{"formula": "amorphous InGaO_x (In/Ga = 1/1)", "case": "In atom (bonded to 7 O; to 6 O without the defect; 3.15 Å from the defect) at an O vacancy holding one H (charge +1; as H on metal; the missing O was bonded to 2 In and 2 Ga; nearest metals In at 2.2 Å, Ga at 2.4 Å, Ga at 2.4 Å, In at 2.8 Å and Ga at 3.4 Å)", "xc": "r²SCAN", "remark": "not checked against measurements; a learned potential made the glass; without the cell's charged background, about 0.2 eV higher per unit of positive charge; with the core hole its sign may differ", "initial-state In 1s binding-energy shift (relative to its element's mean in the defect-free film) [eV]": 0.38, "initial-state In 1s binding-energy shift (relative to the same atom without the defect) [eV]": 0.16}
{"formula": "α-quartz SiO2", "sg": "P3221", "case": "Sn on Si's site next to interstitial O, charge 0", "xc": "r²SCAN", "remark": "such values missed their lab check", "initial-state Si 2p binding-energy shift from the perfect crystal (one atom 3.7 Å from the defect's centre) [eV]": -0.12, "initial-state O 1s binding-energy shift from the perfect crystal (one atom 3.7 Å from the defect's centre) [eV]": -0.04, "initial-state Si 2p binding-energy shift from the perfect crystal (one atom 4.0 Å from the defect's centre) [eV]": 0.03, "initial-state O 1s binding-energy shift from the perfect crystal (one atom 4.1 Å from the defect's centre) [eV]": 0.14, "initial-state O 1s binding-energy shift from the perfect crystal (one atom 4.4 Å from the defect's centre) [eV]": -0.16}
{"formula": "free pair of neutral fluorine and technetium atoms", "case": "lowest-energy spin-unrestricted solution found", "xc": "scalar-relativistic MP2", "remark": "unlike r2SCAN's", "net number of unpaired spins (1.3 Å apart)": 0.00}
{"formula": "amorphous InZnO_x (In/Zn = 1/3)", "case": "O atom (bonded to 4 Zn; 2.98 Å from the defect) at an O vacancy (charge +2; the missing O was bonded to 1 In and 4 Zn; nearest metals Zn at 2.0 Å, Zn at 2.0 Å, In at 2.3 Å, Zn at 2.8 Å and Zn at 2.9 Å)", "xc": "r²SCAN", "remark": "such values missed their lab check; a learned potential made the glass", "quadrupole coupling C_Q of ¹⁷O [MHz]": -2.57, "field-gradient asymmetry η": 0.78}
{"formula": "NH3/β-Si3N4(0001) (clean surface)", "case": "molecular adsorption, coverage 0.67 nm⁻²", "xc": "RPA@PBEsol//r2SCAN+rVV10", "remark": "not checked against measurements; the surface is metastable, as it has a lower form", "adsorption energy (negative if bound) [eV]": -2.72}
{"formula": "product complex of the gas-phase reaction Al(CH3CH(CH3)O)(CH3)2 + Si(OH)(NH2)3 → Al(OSi(NH2)3)(CH3)2 + CH3CH(CH3)OH", "case": "singlet; second reactant: a molecular model of a silanol on nitride; surface modeled: silicon nitride", "xc": "PBE0-D3(BJ)//ωB97X-D3(BJ)", "remark": "not checked against measurements", "enthalpy at 298 K relative to the separated reactants [kJ/mol]": -151.2}
{"formula": "free pair of neutral vanadium and nickel atoms", "case": "energies in the center-of-mass system, collision at zero impact parameter, lowest state found", "xc": "scalar-relativistic MP2", "remark": "not checked against measurements; far from CCSD(T), as second order isn't enough", "distance of closest approach (at 1 eV) [Å]": 1.473, "distance of closest approach (at 3 eV) [Å]": 1.381, "distance of closest approach (at 10 eV) [Å]": 1.257, "distance of closest approach (at 30 eV) [Å]": 1.111}
{"formula": "anatase-type TiO2 doped with 1 Ti-site Y and 1 O-site F per 8 formula units", "case": "most stable configuration found, fully relaxed cell, Cm symmetry, parent anatase axes a ≤ b", "xc": "r2SCAN+rVV10", "remark": "not checked against measurements; functionals give different space groups; from finite fields, so perhaps 2-3% low", "optical permittivity along a": 5.19, "optical permittivity along b": 5.61, "optical permittivity along c": 5.18}
{"formula": "amorphous oxide with a metal composition of In:Ga:Zn = 5:1:6", "case": "O atom (bonded to 1 Ga and 3 Zn at 1.86 to 2.27 Å), pristine, quenched model 1", "xc": "r2SCAN with semicore states", "remark": "such values missed their lab check; a learned potential made the glass", "quadrupole coupling C_Q of ¹⁷O [MHz]": 2.73}
{"formula": "V_O defect in amorphous InGaZnO4 generated with a cooling rate of 270 K/ps", "case": "simulation cell of 168 atoms, sample ID 5", "xc": "HISS", "remark": "a learned potential made the glass; not checked against measurements; the highest saddle's energy is only estimated; corrected for the glass's own relaxation; a lower path may be missing", "long-range migration barrier from the deepest site (charge +2) [eV]": 0.91}
{"formula": "the gas-phase reaction SiH3(NiPr2) + NH3 → SiH3(NH2) + HNiPr2", "xc": "r2SCAN-D4//PBE0-D3(BJ)", "remark": "not checked against measurements; the barrier from the reactants' complex may be much higher", "activation enthalpy at 298 K (one step, from separated reactants) [kJ/mol]": 103.1}
{"formula": "gas-phase reaction SiI(CH3)3 → Si(CH2)(CH3)2 + HI", "xc": "optB88-vdW//ωB97M-V", "remark": "the same calculation in ωB97M-V missed its lab check on main-group barriers; the saddle lies below the separated products", "activation enthalpy at 298 K (one step) [kJ/mol]": 257.0}
{"formula": "Ge(100)-(2×1) with the dangling bond of each dimer atom saturated by H", "case": "gain peak (mostly the N-C stretch of CH2 bonded to C and N) in the infrared difference spectrum (after less before, reacting groups only, field normal to the surface, 20 cm-1 line width) of the step Ge-H* + Hf(NEtMe)4 → Ge-Hf(NEtMe)3* + HNEtMe, cell covering 1.3 square nanometres", "xc": "r2SCAN+rVV10", "remark": "not checked against measurements; this method's intensities are noisy on Si and Ge, and weak ones by twofold or more; the product may have lower forms", "infrared intensity gained (per cell, as that of one line of the same height) [km/mol]": 13}
{"formula": "the reaction Al(CH3)3* + RuCl2(CO)3* → Al(CH3)3Cl* + RuCl(CO)3* on Al-terminated RuAl(100)", "xc": "rev-vdW-DF2", "remark": "this method missed its lab check; no saddle, as the path falls straight to the products; the top lies below the separated reactants or products", "energy of the proposed path's top above the separately adsorbed reactants [eV]": -0.09}
{"formula": "amorphous Cu65Si35", "case": "melt-quenched", "xc": "GGA-PBEsol", "remark": "a learned potential made the glass", "typical distance from Si to the nearest Si [Å]": 2.50, "typical distance from Si to the nearest Cu [Å]": 2.36, "typical distance from Cu to the nearest Cu [Å]": 2.47}
{"formula": "Li/h-BN free-standing monolayer with a pentagon-heptagon grain boundary, tilt angle 21.8°, homoelemental N-N bonds (one Li atom)", "xc": "r2SCAN+rVV10", "remark": "not checked against measurements", "barrier to pass through the sheet from its deepest site [eV]": 2.21}
{"formula": "rearranged configuration of clean monoclinic HfO2(001) after HCl adsorption at 0.9 molecules/nm²", "case": "simulation cell with a 1.05 nm² cross-section parallel to the surface", "xc": "r2SCAN+rVV10", "remark": "from a provisional projection", "mean H-O ICOHP (added H bonded to 1 O) [eV]": -9.25, "mean H-O bond order ICOBI (added H bonded to 1 O)": 0.79}
{"formula": "gallium silicate model compound Si(OH)3-OGa(OH)2(H2O) undergoing Si–O cleavage by HF in aqueous medium", "case": "3 added explicit waters, c(etchant) = 1 mol/L, along the associative path", "xc": "LC-ωPBE-D3(BJ)/SMD//B3LYP-D4", "remark": "this method missed its lab check; includes the metal's uptake of water; the metal may hold too few waters; forms with a further bridge, which can be much lower, were left out", "Gibbs energy of the reactant complex relative to the separated reactants (25 °C) [kJ/mol]": -9.4, "Gibbs energy of the first transition state relative to the separated reactants (Si-F forms, 25 °C) [kJ/mol]": 34.7, "Gibbs energy of the first intermediate relative to the separated reactants (adduct, 25 °C) [kJ/mol]": 30.8, "Gibbs energy of the second transition state relative to the separated reactants (2 H transfers, 25 °C) [kJ/mol]": 41.4, "Gibbs energy of the second intermediate relative to the separated reactants (adduct, 25 °C) [kJ/mol]": 3.6, "Gibbs energy of the third transition state relative to the separated reactants (Si-O breaks, 25 °C) [kJ/mol]": 24.2}
{"formula": "In3Zr", "sg": "I4/mmm", "case": "r2SCAN-optimized geometry", "xc": "PBEsol + Boltzmann transport with a constant relaxation time", "remark": "the same calculation in r2SCAN missed its lab check on Hall coefficients for a constant mean free path; so anisotropic that a polycrystal's value can lie far from the mean", "ordinary weak-field Hall coefficient at 295 K (negative if electron-like) (field along a) [×10⁻¹⁰ m³/C]": -7.31, "ordinary weak-field Hall coefficient at 295 K (negative if electron-like) (field along c) [×10⁻¹⁰ m³/C]": -4.29, "ordinary weak-field Hall coefficient at 295 K (negative if electron-like) (averaged over directions) [×10⁻¹⁰ m³/C]": -6.30}
{"formula": "zinc-blende GeSi", "case": "Pb dopant on a Si site, ordered structure, neutral charge state", "xc": "PBEsol (partly with r2SCAN force constants) + T-matrix", "remark": "not checked against measurements; the real, disordered material conducts heat much less well", "resonant phonon-scattering frequency [THz]": 1.5}
{"formula": "a single Ru adatom on monolayer 1T-SnS2", "xc": "transition-state theory on HSE06//r2SCAN+rVV10 with r2SCAN+rVV10's prefactor", "remark": "the same calculation in r2SCAN+rVV10 missed its lab check on barriers; functionals disagree on its spin", "rate per path of hopping in the easiest direction (25 °C) [s⁻¹]": 1.1e-25, "rate per path of hopping in the easiest direction (100 °C) [s⁻¹]": 4.4e-18, "rate per path of hopping in the easiest direction (250 °C) [s⁻¹]": 2.1e-09, "rate per path of hopping in the easiest direction (400 °C) [s⁻¹]": 0.00014}
{"formula": "an O vacancy near the interface of orthorhombic Hf0.5Zr0.5O2(100) on amorphous SiO2", "case": "0.3 Å into the orthorhombic Hf0.5Zr0.5O2 from interface 2, at a site bonded to 1 Hf + 1 Si + 1 Zr", "xc": "HSE", "remark": "one site in one model; this method missed its lab check", "transition level above valence band of amorphous SiO2 (-1/-2) [eV]": 5.89, "transition level below conduction band of amorphous SiO2 (-1/-2) [eV]": 1.58}
{"formula": "bare W(110) versus amorphous SiO2 with 4.1 OH per nm²", "case": "initial uptake of (diisopropylamino)silane with no inhibitor, precursor at 10 Pa", "xc": "transition-state theory on optB88-vdW//r2SCAN+rVV10 (no better than guessing on published processes)", "remark": "r2SCAN+rVV10 missed its lab check on sticking probabilities; first steps on ideal surfaces, not a film's selectivity; one patch of a glass that a learned potential made; the reference surface relaxed to a lower form; the slab has a lower form; this approach missed its lab check on selectivity; uptake on W(110) may be too high", "log10 of the uptake rate on W(110) over that on SiO2 (150 °C)": 0.0, "log10 of the uptake rate on W(110) over that on SiO2 (250 °C)": 0.0, "log10 of the uptake rate on W(110) over that on SiO2 (350 °C)": 0.1}
{"formula": "gaseous Sn(tBu)(NMe2)2", "case": "name: (tert-butyl)bis(dimethylamido)tin", "xc": "r2SCAN-D4//ωB97X-D3(BJ)", "remark": "not checked against measurements", "vertical ionization energy [eV]": 6.22, "adiabatic ionization energy [eV]": 6.06, "vertical electron affinity [eV]": 1.18, "adiabatic electron affinity [eV]": 1.88, "anion vertical detachment energy [eV]": 2.07}